DFT results

Q: What does r2SCAN+rVV10 give for FeF2(101) [P42/mnm] covered by CuAl2(110) [I4/mcm]?
A: The shortest film–substrate distance is 1.85 Å and the interface dipole barrier is 0.23 eV.

Task: estimate the r2SCAN+rVV10 result for Si2N2O(100) [Cmc21] covered by ZnTe(110) [F-43m].
Answer: shortest film–substrate distance 1.83 Å

Task: estimate the r2SCAN+rVV10 result for HgCdTe2(001) [P-4m2] [zincblende (100)] covered by As(0001) [R-3m].
Answer: shortest film–substrate distance 3.07 Å and interface dipole barrier 0.04 eV

Q: What does r2SCAN+rVV10 give for MoO3(100) [Pnma] covered by ScGe2(010) [Cmcm]?
A: The shortest film–substrate distance is 1.97 Å and the interface dipole barrier is -3.78 eV.

Q: What does r2SCAN+rVV10 give for ZrS2(0001) [P-3m1] covered by LaB6(111) [Pm-3m]?
A: The shortest film–substrate distance is 2.74 Å and the interface dipole barrier is -1.40 eV.

Q: What does r2SCAN+rVV10 give for CaZn2As2(0001) [P-3m1] covered by NiSi2(111) [Fm-3m]?
A: The shortest film–substrate distance is 2.38 Å and the interface dipole barrier is 0.03 eV.

Q: What does r2SCAN+rVV10 give for Y2Si2O7(110) [C2/m] covered by ZrRh3(111) [Pm-3m]?
A: The shortest film–substrate distance is 2.19 Å and the interface dipole barrier is 0.91 eV.

Q: What does r2SCAN+rVV10 give for SrBiO3(010) [P21/c] covered by ZrC(100) [Fm-3m]?
A: The shortest film–substrate distance is 1.38 Å and the interface dipole barrier is -1.02 eV.

Task: estimate the r2SCAN+rVV10 result for SrS2(100) [I4/mcm] covered by Pt2Si(100) [I4/mmm].
Answer: shortest film–substrate distance 2.34 Å and interface dipole barrier 0.83 eV

Task: estimate the r2SCAN+rVV10 result for Ca2Si(001) [Pnma] covered by WSi2(001) [I4/mmm].
Answer: shortest film–substrate distance 2.36 Å and interface dipole barrier 1.90 eV

Task: estimate the r2SCAN+rVV10 result for P4/mmm MnPt(110) on P21/m Bi2In4S9(001).
Answer: shortest film–substrate distance 2.42 Å and interface dipole barrier 0.07 eV

Q: What does r2SCAN+rVV10 give for GdNbO4(010) [C2/c] covered by Sb(0001) [R-3m]?
A: The shortest film–substrate distance is 3.11 Å and the interface dipole barrier is -0.04 eV.

Task: estimate the r2SCAN+rVV10 result for ZrGeTe4(010) [Cmc21] covered by CoSi(111) [P213].
Answer: shortest film–substrate distance 2.42 Å and interface dipole barrier 0.46 eV

Q: What does r2SCAN+rVV10 give for MoS2(0001) [P63/mmc] covered by TiGe2(010) [Fddd]?
A: The shortest film–substrate distance is 2.88 Å and the interface dipole barrier is -0.04 eV.

Task: estimate the r2SCAN+rVV10 result for R-3m SrSn2As2(0001) on R3m ZrCl2(0001).
Answer: shortest film–substrate distance 3.57 Å and interface dipole barrier 0.22 eV

Q: What does r2SCAN+rVV10 give for RbHoO2(10-14) [R-3m] covered by Hf(0001) [P63/mmc]?
A: The shortest film–substrate distance is 2.07 Å and the interface dipole barrier is 4.36 eV.

Task: estimate the r2SCAN+rVV10 result for Mg2SiO4(101) [Pnma] covered by Ta2GaC(0001) [P63/mmc].
Answer: shortest film–substrate distance 2.14 Å and interface dipole barrier 2.88 eV

Task: estimate the r2SCAN+rVV10 result for Fm-3m Pd(111) on R-3c FeBO3(0001).
Answer: shortest film–substrate distance 2.11 Å and interface dipole barrier -0.90 eV

Q: What does r2SCAN+rVV10 give for I4/m Nb5Te4(100) on P21/c As2Se3(010)?
A: The shortest film–substrate distance is 2.84 Å and the interface dipole barrier is -0.31 eV.

Q: What does r2SCAN+rVV10 give for R-3m Sb(0001) on I41/a CaZnF4(001)?
A: The shortest film–substrate distance is 3.09 Å and the interface dipole barrier is -0.02 eV.

Q: What does r2SCAN+rVV10 give for SrWO4(001) [I41/a] covered by LaCuO3(01-12) [R-3c]?
A: The shortest film–substrate distance is 2.47 Å and the interface dipole barrier is -0.97 eV.

Q: What does r2SCAN+rVV10 give for GeTe(110) [Fm-3m] covered by HfTe2(0001) [P-3m1]?
A: The shortest film–substrate distance is 3.56 Å and the interface dipole barrier is 0.23 eV.

Q: What does r2SCAN+rVV10 give for RbHoO2(0001) [R-3m] covered by Tm(0001) [P63/mmc]?
A: The shortest film–substrate distance is 4.62 Å and the interface dipole barrier is 2.04 eV.

Q: What does r2SCAN+rVV10 give for Ta2O5(110) [C2/c] covered by As(0001) [R-3m]?
A: The shortest film–substrate distance is 2.78 Å and the interface dipole barrier is -0.71 eV.

Q: What does r2SCAN+rVV10 give for CaF2(111) [Fm-3m] covered by CuSe2(010) [Pnnm]?
A: The shortest film–substrate distance is 2.91 Å and the interface dipole barrier is 0.07 eV.

Q: What does r2SCAN+rVV10 give for AlN(10-10) [P63mc] covered by Zr5Te4(110) [I4/m]?
A: The shortest film–substrate distance is 2.47 Å and the interface dipole barrier is -0.13 eV.

Q: What does r2SCAN+rVV10 give for Al2O3(100) [C2/m] covered by Pt(100) [Fm-3m]?
A: The shortest film–substrate distance is 2.45 Å and the interface dipole barrier is 1.42 eV.

Q: What does r2SCAN+rVV10 give for Fm-3m Al(100) on P-421m AgYTe2(001)?
A: The shortest film–substrate distance is 2.83 Å and the interface dipole barrier is 0.13 eV.

Q: What does r2SCAN+rVV10 give for GeTe(100) [Fm-3m] covered by Ti2C(100) [Fd-3m]?
A: The shortest film–substrate distance is 2.06 Å and the interface dipole barrier is -0.31 eV.

Q: What does r2SCAN+rVV10 give for P2O5(100) [Pnma] covered by TiAl3(101) [I4/mmm]?
A: The shortest film–substrate distance is 2.10 Å and the interface dipole barrier is 0.67 eV.

Task: estimate the r2SCAN+rVV10 result for La2SiO5(100) [P21/c] covered by HfB12(100) [Fm-3m].
Answer: shortest film–substrate distance 1.44 Å and interface dipole barrier 2.44 eV

Task: estimate the r2SCAN+rVV10 result for Fddd TiGe2(111) on R-3m NaInS2(10-14).
Answer: shortest film–substrate distance 2.32 Å and interface dipole barrier 0.28 eV